MgNb₄N₃ in No. 166 was studied in r2SCAN, where its bulk modulus equals 230 GPa.

LuPd(111) (Pm-3m) on aluminum nitride (11-20) (P6₃mc), coincidence cell 2 was studied in r2SCAN+rVV10, where its shortest distance across equals 2.11 Å and its interface dipole equals -0.0991 eV.

AuSn₄(010) (Ccce) on hafnium oxide (11-1) (P2₁/c) was studied in r2SCAN+rVV10 (remark: this method failed a lab check: work of separation), where its work of separation equals 0.582 J/m².

Within r2SCAN+rVV10 with HSE06 band edges, monolayer MoS2 on Pb(111) (remark: this method failed a lab check: a barrier's change between two contacts, against spectra) is found to have an electron barrier of 0.297 eV and a hole barrier of 1.78 eV.